[transition-state theory on rev-vdW-DF2//r²SCAN+rVV10] Si(111), with one F on each top Si atom, etch step (*Si)3Si• + IF5(g) → (*Si)3SiF + IF4(g) (the dangling bond taking F from IF5), 1.15 nm² cell (remark: r2SCAN+rVV10 missed its lab check on barriers; semilocal DFT tends to lower or remove radicals' barriers): log10 of the rate of passing over the activation barrier in s⁻¹ per available site, gas reactant at 1 Torr, 600 °C = 3.8
[r²SCAN+rVV10] a free-standing (11-20) film of 6 cation layers cut from α (corundum, R-3c) Al2O3, indexed on a 4.8 × 4.8 × 13.0 Å cell, with 2 NH3 taken up on each face per 36 Å² cell (remark: not checked against measurements): diagonal component of the surface stress tensor along the 5.12 Å cell edge (tension positive) = -0.54 N/m, surface stress in the in-plane direction orthogonal to the 5.12 Å edge of the surface cell (positive values tensile) = 0.77 N/m, magnitude of the surface stress fxy (x along the 5.12 Å cell edge) = 1.49 N/m
[rev-vdW-DF2] SiBrCH3 adsorbed on C49 TiSi2(021) with Si termination (a < c < b setting) (remark: some starts fell apart, so it may be short-lived): shortest Si-Si bond length at the adsorbate/surface interface = 2.40 Å, C–H bond distance in the adsorbate = 1.10 Å, C–Si bond distance in the adsorbate = 1.88 Å, Si–Br bond distance in the adsorbate = 2.30 Å
[hybrid DFT (HSE06)] monoclinic HfO2 (P21/c), Mn on Hf's site, net spin 3 μB at charge 0 and 4 μB at charge -1 (remark: the host also self-traps holes; such values missed their lab check): PL band width W(0 K) for hole capture by the -1 state = 0.53 eV
[B3LYP-D4/C-PCM] first transition state in the aqueous cleavage of the Si-O bond of Si(CH3)(OH)2-OSiH3 (a cluster model of a low-k organosilicate) by water (helped by H2PO4⁻), 3 further explicit waters, etchant at 1 mol/L, associative path; at this point: Si-O forms and H transfer: r(Si–O_leaving) = 1.793 Å, magnitude of the imaginary vibrational frequency = 168 cm⁻¹, incipient Si–O bond length = 1.865 Å, ∠(incoming group···central atom–leaving group) = 177 °
[binary-encounter-Bethe (BEB) theory on Hartree-Fock orbitals with an ωB97M-V threshold] gaseous InEt, name: ethylindium (remark: not checked against measurements): total cross section for ionization by electron impact at 8 eV = 0.269 Å², total cross section for ionization by electron impact at 10 eV = 0.981 Å², total cross section for ionization by electron impact at 12 eV = 1.63 Å², total cross section for ionization by electron impact at 15 eV = 2.90 Å², total cross section for ionization by electron impact at 20 eV = 5.14 Å², total cross section for ionization by electron impact at 30 eV = 7.96 Å²
[r²SCAN+rVV10] freestanding Hf0.5Zr0.5O2 membrane with (001) faces and 5 cation layers, derived from the polar oIII polymorph (Pca2_1), polar c axis, alternating Hf/Zr layers, bare surfaces named for the polarization before relaxation (remark: not checked against measurements): bulk energy difference ΔE, parent phase minus monoclinic (P21/c) phase = 39.3 meV per cation
[DFT (r2SCAN)] a-InZnO (In:Zn = 1:2), O atom (bonded to 1 In and 3 Zn; 3.81 Å from the defect) at interstitial H (charge +1; as a hydroxyl; nearest metals Zn at 2.5 Å, Zn at 2.6 Å, In at 2.6 Å, In at 2.6 Å and Zn at 2.8 Å) (remark: such values missed their lab check; a learned potential made the glass): ¹⁷O quadrupolar coupling constant C_Q = -1.92 MHz, asymmetry ηQ of the quadrupole coupling tensor = 0.37
[RPBE//r²SCAN+rVV10] F-terminated α-cristobalite SiO2(101) surface (4.9 F/nm²) after adsorption of 1.2 HF molecules per nm², removal of one surface atom as H2O(g), 1.63 nm² supercell (remark: not checked against measurements; a rebuilt layer, which a real surface needn't reach; an upper bound): energy required for removal at the least strongly held site found, any ligands being taken from the surface = -0.31 eV
[RPBE//rev-vdW-DF2] layer of adsorbed SiH3 on silicon-terminated NbSi2 (10-12), supercell area of 1.53 nm² (remark: not checked against measurements; the surface itself rearranges; at best metastable in rev-vdW-DF2): mean formation energy per adsorbate at 8.5 per nm², against SiH4(g) and H2(g) = 0.22 eV
[binary-encounter-Bethe (BEB) theory on Hartree-Fock orbitals with an ωB97M-V threshold] gaseous CuCl(PF3), name: chloro(trifluorophosphine)copper (remark: not checked against measurements; Hartree-Fock's electronic state may differ from DFT's): total cross section for ionization by electron impact at 100 eV = 10.8 Å², total cross section for ionization by electron impact at 200 eV = 9.68 Å², total cross section for ionization by electron impact at 500 eV = 6.44 Å², total cross section for ionization by electron impact at 1000 eV = 4.14 Å²
[rev-vdW-DF2] surface reaction C2H4_ads → CH2CH_ads + H_ads on single-crystal Rh(111): breaking C-H bond distance at the TS = 1.61 Å, ν‡ (magnitude of the imaginary frequency, fixed slab) = 762 cm⁻¹, net Bader charge of the adsorbate at the transition state = -0.16 e, zero-point vibrational energy correction to the forward reaction barrier = -0.17 eV
[RPBE] O at the [1-210](10-13) STGB in hcp Ru (tilt axis [1-210], boundary plane (10-13)), 0.67 nm² per solute atom (remark: only its sign in r2SCAN was checked against measurements): Δ(2γ_int) per solute atom in the Rice-Wang model, solute at its most stable site on either fracture surface (negative = embrittling) = -3.43 eV
[r²SCAN with half a core hole] amorphous 3:1:2 indium-gallium-zinc oxide, O atom (neighbours Ga at 1.81 Å (which has 5 O), Zn at 2.01 Å (4 O), In at 2.09 Å (6 O), In at 2.48 Å (6 O)), quenched structure 2, no defects, broadening of 1 eV, energy axis shifted so the ZnO peak matches experiment (remark: such values missed their lab check; a learned potential made the glass): O K-edge absorption onset at a cross section of 0.25 Mb = 532.11 eV, O K-edge XAS centroid (528–548 eV) = 539.23 eV, O K-edge XAS peak position (1st of 4 peaks) = 536.4 eV, absorption peak position E_peak at the O K edge (peak 2 of 4) = 539.3 eV, O K-edge absorption peak energy (3rd of 4 peaks) = 541.7 eV, O K-edge XAS peak position (4th of 4 peaks) = 544.4 eV
[ωB97M-V//ωB97X-D3(BJ)] gaseous SeH(NH2), name: amidohydridoselenium: contribution of selenium 4p atomic orbitals to the molecular orbital holding the excess electron in the dissociated anion = 98 %, RMS radius of the excess-electron orbital in the fragmented anion = 1.5 Å
[DFT (PBEsol)] 2H-tungsten(IV) selenide, H_i–H_i pair, 2H polytype, at the measured lattice, charge 0, Ci but nearly C2h symmetry: H-H bond distance at the defect site = 0.778 Å